Simulation summary

Calculations on H diffusion along the coincidence interface of Ru(0001) with N-terminated TiN(111) (matched at 16:13 surface cells, rotated by 13.9°, TiN strained by 0.3% and 0.3%) with GGA-PBEsol (remark: the same calculation in r2SCAN missed its lab check; an idealized interface) yield a segregation energy relative to the most stable site in bulk Ru (negative = favourable) of 0.01 eV.
With r2SCAN+rVV10 with HSE06 band edges, we obtain for silicon at the magnesium position (Si$_{\mathrm{Mg}}$) in tetragonal ordered Mg$_{0.5}$Zn$_{0.5}$Se in #115 (chemically ordered alloy) an E$_{ZPL}$ (hole capture, initial charge 0) of 1.93 eV, an E$_{rel}$ (h⁺ capture at q = 0) of 1.24 eV and a photoluminescence linewidth at 300 K for recombination of a valence-band hole with the defect in charge state 0 of 0.61 eV.